Calculated properties

conversion of the ring species cyclo[CH₂CH₂CH₂CH₂CH₂]* to cyclo[CH₂CH₂CH₂CH₂CH]* with release of H* onto Si/Ti-terminated Ti₅Si₃(0001) | rev-vdW-DF2 (remark: this method missed its lab check; the program warned about an electronic state) | activation energy from the adsorbed reactant 0.23 eV | saddle-point energy with respect to the gaseous reactant -0.41 eV